DFT results

Crystal; Space group; System; Functional; Remark; Result
β-Si3N4; P63/m; Ge on Si's site next to a vacancy of N, charge +3, on the N site with 3 Si at 1.73 Å, atom: Ge with 3 N at 1.75 to 1.76 Å, part of the defect; HSE06 ΔSCF on r2SCAN geometries; such values missed their lab check; Ge 2p core-level shift with respect to Ge_Si in the 0 charge state 2.41 eV
Cu; Fm-3m; solute Zn on the (111) surface, unreconstructed, with the A step (close-packed, with a square microfacet), on the vicinal (557) surface with terraces 12.4 Å wide, one Zn per 7.6 Å of step, with Zn as an adatom on the terrace, in an hcp hollow; DFT-PBEsol; converged only to about 0.04 eV; work-function shift Δφ with respect to the clean surface -0.31 eV
beta-gallium oxide; -; (N(O) + Zn(Ga)) complex, charge +3, spin 1/2, on the Ga site with 4 O at a mean 1.84 Å and the O site with 3 Ga at a mean 1.91 Å, about Cs symmetry, nucleus: Ga with 6 O at 1.86 to 2.25 Å, 2.62 Å from the atom with the most spin; hybrid DFT (HSE06); the isotropic part lacks core polarization; "smallest-magnitude principal value of the ⁶⁹Ga hyperfine tensor 39.8 MHz; ⁶⁹Ga A-tensor eigenvalue of intermediate magnitude 40.4 MHz; principal value of A(⁶⁹Ga) with the greatest magnitude 48.7 MHz"
HF/H₃O⁺-mediated aqueous Si-O bond scission in Si(C₂H₅)(CH₃)₂-OSiH₃, modelling a silylated oxide or a low-k film; -; 3 further explicit waters, etchant at 1 mol/L, its parts already together, direct path with no adduct; PBE0-D3(BJ)/SMD//B3LYP-D4; this method missed its lab check; "ΔG‡(25 °C, largest rise from reactants or any earlier minimum) 87.1 kJ/mol; base-10 logarithm of the per-bond Eyring rate in s⁻¹ at 25 °C and a pre-associated etchant concentration of 1 mol L⁻¹ -2.5"
one rhodium atom incorporated substitutionally on the tantalum sublattice 0.6 Å beneath the epsilon-TaN(101̄1) surface terminated by nitrogen; -; -; BEEF-vdW on rescaled rev-vdW-DF2 geometries; "the same calculation in rev-vdW-DF2 missed its lab check on pure metals; reference state: metastable, as a structure with a displaced host atom lies lower"; E_seg (vs. equivalent site 3.7 Å deep, negative when this site is preferred) -2.80 eV
Al(CH3CH(CH2)CH3)2(iPr-amd) adsorbed on Al/Cu-terminated η2-CuAl(001) (axes b < c < a); -; iPr-amd: N,N'-diisopropylacetamidinate; detailed balance with unit sticking on rev-vdW-DF2; "this method missed its lab check on binding energies; some starts fell apart, so it may be short-lived"; "log10 of the desorption rate constant in s⁻¹ at 200 °C 7.7; log10 of the desorption rate constant in s⁻¹ at 300 °C 10.2; log10 of the desorption rate constant in s⁻¹ at 400 °C 11.9"
zircon (ZrSiO₄); -; (Al(Si) + P(Si)) complex, charge +1, spin 1/2, about Cs symmetry, nucleus: Zr with 8 O at 2.07 to 2.30 Å, 2.23 Å from the atom with the most spin; r2SCAN on HSE06 geometries; "the isotropic part is numerically unsure by about 3 MHz; the isotropic part lacks core polarization; in a test radical the isotropic part was over 25% off the all-electron value"; isotropic ⁹¹Zr HFCC 7.11 MHz
a-Ga-Zn-O (cation ratio Ga:Zn = 2:1); -; "Ga atom (neighbours O at 1.89, 1.89, 1.99, 2.04 and 2.06 Å; nearest metal Ga at 2.82 Å; 2.1 Å from the defect) at an O vacancy with one H 3.0 Å away (charge 0; as H on metal; the missing O was bonded to 2 Ga and 2 Zn; the metals nearest to the vacant site are Ga at 1.9 Å, Zn at 2.1 Å, Ga at 2.1 Å, Zn at 3.2 Å and Ga at 3.2 Å)"; HSE06 on r2SCAN geometries; "not checked against measurements; a learned potential made the glass; this method's Ga and In couplings were 30 to 70% too small in two measured radicals; the isotropic part lacks core polarization; this form is never the stable one in HSE06"; "isotropic hyperfine parameter for ⁶⁹Ga 60.1 MHz; ⁶⁹Ga principal hyperfine coupling (smallest in magnitude) 55.3 MHz; ⁶⁹Ga hyperfine tensor eigenvalue of second-largest magnitude 56.0 MHz; ⁶⁹Ga hyperfine tensor eigenvalue of greatest magnitude 68.9 MHz"